First-principles data

At the r2SCAN level, the (100) surface of Sc2PdCu (space group P4/mmm) (ending in half a plane of Sc over PdCu) shows a tensile surface stress τ averaged over in-plane directions of 0.3 N/m.

At the r2SCAN level, the 6H-barium ruthenate (10-10) surface (space group P63/mmc) (terminated by half a layer of Ba2Ru2 over O) shows a tensile surface stress τ averaged over in-plane directions of -0.5 N/m.

According to r2SCAN, the (001) surface of YTaN2 (space group Pnma) (ending in half a plane of N over Ta, Y, N, N, Y, Ta, 2 N and Ta) has a tensile surface stress τ averaged over in-plane directions of -2.3 N/m.

At the r2SCAN level, the (110) surface of Zn2OSe (space group I-42d) (ending in Zn over OSe) shows a tensile surface stress τ averaged over in-plane directions of 0.1 N/m.